Simulation summary

When an isolated slab with 6 metal-atom layers built from bulk P21/c ZrO₂ in the (010) orientation (double-sided HCl adsorption, 2 per side per 27 Å² cell) is calculated with HSE06 on r2SCAN+rVV10 geometries (remark: not checked against measurements; sensitive to the arrangement of H; the k-mesh can miss a band edge), the ionisation energy (mean of both faces) is 8.54 eV, the electron affinity (mean of both faces) is 4.03 eV and the calculated band gap (counting any surface states) is 4.51 eV.
We ran one-shot HSE06 on r2SCAN+rVV10 orbitals and geometries on a free-standing (001) slab of polar orthorhombic (Pca21) Hf₀.₅Zr₀.₅O₂ with 6 cation layers (Ps along c, interleaved Hf and Zr atomic layers, H⁺(ads) on the negative surface and NH₂⁻(ads) on the positive, 1 each per 26 Å² cell) (remark: not checked against measurements; sensitive to the arrangement of H; the k-mesh can miss a band edge) and found that its ionisation energy (polarization's positive face) is 5.91 eV, its ionisation energy (polarization's negative face) is 7.14 eV, its electron affinity (polarization's positive face) is 1.14 eV, its electron affinity (polarization's negative face) is 2.36 eV and its calculated band gap (counting any surface states) is 4.77 eV.
When a free-standing (100) slab of polar orthorhombic (Pca21) HfO₂ with 6 cation layers (polar c axis, 2 NH substituting for O per face in a 25 Å² surface cell) is calculated with r2SCAN+rVV10 (remark: not checked against measurements; sensitive to the arrangement of H; the k-mesh can miss a band edge), the ionisation energy (mean of both faces) is 5.44 eV, the electron affinity (mean of both faces) is 1.98 eV and the calculated band gap (counting any surface states) is 3.45 eV.
When a substrate-free film of 3 cation layers cut parallel to (101̄0) from a wurtzite-type ZnO crystal (P63mc) (clean slab) is calculated with HSE06 on r2SCAN+rVV10 geometries (remark: this method missed its lab check; the k-mesh can miss a band edge), the ionisation energy (from the bulk band edge, mean of both faces) is 7.19 eV.
We ran HSE06 on r2SCAN+rVV10 geometries on a free-standing (100) film of 6 cation layers cut from rutile (P42/mnm) TiO2 (at +2% biaxial strain, bare) (remark: not checked against measurements; the k-mesh can miss a band edge) and found that its ionisation energy (mean of both faces) is 8.57 eV, its electron affinity (mean of both faces) is 4.80 eV and its calculated band gap (counting any surface states) is 3.77 eV.
We ran r2SCAN+rVV10 on an unsupported ultrathin film of alpha-phase Al₂O₃ (corundum, R3̄c) consisting of 8 cation layers parallel to (0001) (reference cell for hkl: 4.8 × 4.8 × 13.0 Å, adsorbate loading per face: 2 HF per 20 Å²) (remark: not checked against measurements; sensitive to the arrangement of H; the k-mesh can miss a band edge) and found that its ionisation energy (face with the higher vacuum level) is 7.29 eV and its ionisation energy (face with the lower vacuum level) is 5.80 eV.
When an isolated slab with 6 metal-atom layers built from bulk P21/c Hf₀.₅Zr₀.₅O₂ in the (1̄11) orientation (Hf and Zr in alternate planes, bare, doped with 2 Gd for Hf and 1 O vacancy per 44 Å² cell, dopants in the outermost cation layer) is calculated with r2SCAN+rVV10 (remark: not checked against measurements; the k-mesh can miss a band edge; 4f levels left out), the ionisation energy (face near the dopants) is 5.66 eV, the ionisation energy (far face) is 6.83 eV, the electron affinity (face near the dopants) is 1.77 eV, the electron affinity (far face) is 2.94 eV and the calculated band gap (counting any surface states) is 3.89 eV.
When a free-standing (100) film of 5 cation layers cut from body-centred tetragonal (P42/mnm) AlN (hkl relative to a 5.3 Å × 5.3 Å × 3.1 Å cell, unpassivated) is calculated with r2SCAN+rVV10 (remark: not checked against measurements; the k-mesh can miss a band edge), the ionisation energy (mean of both faces) is 5.84 eV, the electron affinity (mean of both faces) is 2.14 eV and the calculated band gap (counting any surface states) is 3.70 eV.